Task: estimate the r²SCAN result for Fe4NiPt [Pmmm, #47].
Answer: mean Bader charge (Fe) 0.32 e, mean Bader charge (Ni) -0.38 e and mean Bader charge (Pt) -0.91 e

Task: estimate the r2SCAN+rVV10 result for CsCmPo2 [R-3m].
Answer: mean Bader charge (Cs) 0.74 e, mean Bader charge (Cm) 1.59 e and mean Bader charge (Po) -1.16 e

Q: What does r2SCAN+U give for As2MnO8Sr [C2/m, #12]?
A: The mean Bader charge (Sr) is 1.72 e, the mean Bader charge (Mn) is 2.10 e, the mean Bader charge (As) is 2.83 e and the mean Bader charge (O) is -1.19 e.

Task: estimate the r²SCAN result for Fe2Hf2Zr3 [C2/m, #12].
Answer: mean Bader charge (Hf) 0.57 e, mean Bader charge (Zr) 0.89 e and mean Bader charge (Fe) -1.91 e

Task: estimate the r²SCAN result for Mg2RhSrZn [P4/mmm, #123].
Answer: mean Bader charge (Sr) 1.32 e, mean Bader charge (Mg) 1.20 e, mean Bader charge (Rh) -3.43 e and mean Bader charge (Zn) -0.30 e

Task: estimate the r²SCAN result for ErPtGe [Pnma].
Answer: mean Bader charge (Er) 1.71 e, mean Bader charge (Pt) -1.52 e and mean Bader charge (Ge) -0.19 e

Task: estimate the r²SCAN result for C6CuFeK2N6 [C2/m, #12].
Answer: mean Bader charge (K) 0.90 e, mean Bader charge (Cu) 1.29 e, mean Bader charge (Fe) 1.05 e, mean Bader charge (C) 0.82 e and mean Bader charge (N) -1.51 e

Task: estimate the r²SCAN result for La4RuCu [C2/c].
Answer: mean Bader charge (La) 0.77 e, mean Bader charge (Ru) -1.59 e and mean Bader charge (Cu) -1.47 e

Q: What does r²SCAN give for CoLa4Ni3 [Pmm2, #25]?
A: The mean Bader charge (La) is 1.10 e, the mean Bader charge (Co) is -1.07 e and the mean Bader charge (Ni) is -1.11 e.

Task: estimate the r2SCAN+U result for CrHfO6Ti [P4_2nm, #102].
Answer: mean Bader charge (Cr) 2.12 e, mean Bader charge (Hf) 2.74 e, mean Bader charge (Ti) 2.42 e and mean Bader charge (O) -1.21 e

Task: estimate the r2SCAN+rVV10 result for C32H26N2 [P-1, #2].
Answer: mean Bader charge (C) 0.00 e, mean Bader charge (H) 0.06 e and mean Bader charge (N) -0.81 e

Task: estimate the r²SCAN result for InMg2Pt3 [Cmmm, #65].
Answer: mean Bader charge (Mg) 1.63 e, mean Bader charge (Pt) -1.32 e and mean Bader charge (In) 0.71 e

Q: What does r²SCAN give for Hf5ZnIn4 [P4/mmm]?
A: The mean Bader charge (Hf) is 0.83 e, the mean Bader charge (Zn) is -1.02 e and the mean Bader charge (In) is -0.79 e.

Task: estimate the r2SCAN+rVV10 result for K4NaPa3Se8 [R-3m].
Answer: mean Bader charge (K) 0.80 e, mean Bader charge (Na) 0.85 e, mean Bader charge (Pa) 2.04 e and mean Bader charge (Se) -1.27 e

Task: estimate the r²SCAN result for As6Rh7Y4 [Im-3m, #229].
Answer: mean Bader charge (Y) 1.78 e, mean Bader charge (Rh) -0.53 e and mean Bader charge (As) -0.56 e

Task: estimate the r²SCAN result for CoRu5Ga6 [Immm].
Answer: mean Bader charge (Co) -0.07 e, mean Bader charge (Ru) -0.62 e and mean Bader charge (Ga) 0.53 e

Q: What does r2SCAN+rVV10 give for C13H12Br2N4OPb [P-1, #2]?
A: The mean Bader charge (Pb) is 1.30 e, the mean Bader charge (C) is 0.33 e, the mean Bader charge (O) is -1.24 e, the mean Bader charge (N) is -1.09 e, the mean Bader charge (H) is 0.12 e and the mean Bader charge (Br) is -0.67 e.

Q: What does r²SCAN give for Au4HfMn [P4/mmm, #123]?
A: The mean Bader charge (Hf) is 1.91 e, the mean Bader charge (Mn) is 1.05 e and the mean Bader charge (Au) is -0.74 e.

Q: What does r2SCAN+rVV10 give for AgKTe3U [Cmcm, #63]?
A: The mean Bader charge (K) is 0.81 e, the mean Bader charge (Ag) is -0.01 e, the mean Bader charge (U) is 1.78 e and the mean Bader charge (Te) is -0.86 e.

Q: What does r²SCAN give for Ag2AuZn8 [C2/m, #12]?
A: The mean Bader charge (Ag) is -0.34 e, the mean Bader charge (Au) is -0.85 e and the mean Bader charge (Zn) is 0.19 e.

Task: estimate the r²SCAN result for Ba3Ga4In [C2/m, #12].
Answer: mean Bader charge (Ba) 1.16 e, mean Bader charge (In) -1.06 e and mean Bader charge (Ga) -0.61 e

Task: estimate the r²SCAN result for KTl3Be2F8 [P-3m1].
Answer: mean Bader charge (K) 0.89 e, mean Bader charge (Tl) 0.88 e, mean Bader charge (Be) 1.78 e and mean Bader charge (F) -0.89 e

Task: estimate the r²SCAN result for AlHf6Zn [P4/mmm, #123].
Answer: mean Bader charge (Hf) 0.35 e, mean Bader charge (Zn) -1.18 e and mean Bader charge (Al) -0.94 e

Task: estimate the r²SCAN result for BaSn4 [I4/mmm, #139].
Answer: mean Bader charge (Ba) 1.31 e and mean Bader charge (Sn) -0.33 e